{"compound": "bixbyite In2O3", "space_group": "Ia-3, No. 206", "system": "Cu_In center, charge +1, spin 3/2, on the In site with 6 O at a mean 2.18 Å, about C1 symmetry, nucleus: In with 6 O at 2.11 to 2.26 Å, 3.97 Å from the atom with the most spin", "method": "HSE06", "remark": "the ground state is unsure; the isotropic part lacks core polarization", "principal ¹¹⁵In hyperfine value (smallest in size) [MHz]": -50.6, "principal ¹¹⁵In hyperfine value (middle in size) [MHz]": -52.0, "principal ¹¹⁵In hyperfine value (largest in size) [MHz]": -54.7}
{"compound": "Si(111) with a full layer of H, one on each top Si atom", "system": "etch step (*Si)3SiCl + Cl2(g) → (*Si)2SiCl2 + *SiCl (Cl2 breaking the Si-Si back bond), surface unit cell of 1.15 nm²", "method": "HSE06-D3(BJ)//r²SCAN+rVV10 with a ωB97M-V cluster correction", "remark": "r2SCAN+rVV10 missed its lab check on barriers; a ligand bridges two atoms, which the equation doesn't show; a lower path may exist; other bonds change too", "reverse barrier [eV]": 1.67}
{"compound": "wurtzite AlN alloyed with In and Y at 12.5% and 12.5% of the cation sites, respectively", "system": "zero stress, one Al36In6Y6N48 special quasirandom structure (SQS)", "method": "r²SCAN+rVV10", "mean Bader charge of Al [e]": 2.49, "mean Bader charge of Y [e]": 1.97, "mean Bader charge of In [e]": 1.54, "mean Bader charge of N [e]": -2.31}
{"compound": "amorphous SiO2 with one OH group to six Si (modelled as Si36O75H6)", "system": "reaction Si-O + HF → Si-F + H-O of one molecule with one Si-O bond, at one 1.62 Å bond picked for a low product, with the attacked Si bonded to 4 O, and the leaving O to 2 Si at an angle of 138° to the bond", "method": "PBE0-D3(BJ) on r²SCAN+rVV10 geometries", "remark": "the same calculation in r2SCAN+rVV10 missed its lab check on reaction energies; the glass is a bond-switching model", "reaction energy (from the free gas and the empty glass, negative if favourable) [eV]": -0.69}
{"compound": "intermetallic KAu4In2", "space_group": "I4/mcm, No. 140", "system": "DFT-r2SCAN optimised crystal structure", "method": "PBEsol", "mean Fermi velocity [×10⁵ m/s]": 9.41}
{"compound": "TaNF2* decomposition to TaF2* + N* on the N termination of ε-TaN(10-11)", "method": "RPBE//rev-vdW-DF2", "remark": "this method puts whole depositions too far uphill", "reaction energy (each species adsorbed separately) [eV]": 0.86}
{"compound": "a Si dangling bond (backed by three O) near the interface of SiO2 on Si0.5Ge0.5(001) strained to Si", "system": "3.6 Å into the amorphous SiO2 from interface 2, total charge 0, reaction: Si• + HF → Si-F + H", "method": "HISS", "remark": "one path at one site in one model; the released atom ends up bonded, not free; not checked against measurements", "forward barrier [eV]": 1.21}
{"compound": "InGaZnO4", "space_group": "P2/m", "system": "N on O's site, with its cations ordered, on the O site with 2 Ga + 2 Zn neighbours at a mean 1.99 Å, net spin 1 μB at charge +2 and 2 μB at charge +1, in a metastable form at charge +1", "method": "HISS", "remark": "one charge is never the lowest (negative U); such barriers missed their lab check, and real ones can be far lower", "classical capture barrier from the configuration-coordinate curves (hole capture at charge +1) [eV]": 1.39}
{"compound": "*C2H5 → *C2H4 + *H over Ni(111)", "method": "rev-vdW-DF2", "C-H distance in the transition state (breaking bond) [Å]": 1.47, "magnitude of the transition state's imaginary frequency (rigid slab) [cm-1]": 891, "net Bader charge on the adsorbate in the transition state [e]": -0.25, "zero-point correction to the forward barrier [eV]": -0.13}
{"compound": "acetic acid adsorbed on hydroxylated bixbyite Y2O3(111), with 3.1 bridging OH per nm²", "system": "molecular adsorbate, areal density 0.52 nm⁻²", "method": "ωB97M-V//r²SCAN+rVV10", "remark": "not checked against measurements; at best metastable, as a reacted form is lower in r2SCAN+rVV10", "adsorption energy (negative if bound) [eV]": -1.53}
{"compound": "gas-phase reaction Si2H6 → 2 SiH3", "method": "a collision-limit estimate on PBE0-D3(BJ) with Lindemann falloff", "remark": "not checked against measurements", "log10 of an upper bound on the rate constant in s⁻¹ (300 °C, in 100 Pa of N2)": -10.7}
{"compound": "tetragonal polymorph of HfO2 (P42/nmc) with 6.25% of its cations replaced by Al, one cation plane normal to the polar phase's b axis being filled before the adjacent one is started, and 1.56% of its O sites left vacant to balance the charge", "system": "Hf30Al2O63 periodic cell, no epitaxial constraint, relaxed lattice", "method": "PBEsol", "remark": "the same calculation in r2SCAN+rVV10 missed its lab check; the tetragonal cell is distorted, and is tetragonal only on average; the cell is held, and may deform if free; linear only in small fields", "mean static permittivity (at fixed strain)": 41.5, "lowest principal static permittivity (at fixed strain)": 21.1, "middle principal static permittivity (at fixed strain)": 43.2, "highest principal static permittivity (at fixed strain)": 60.3}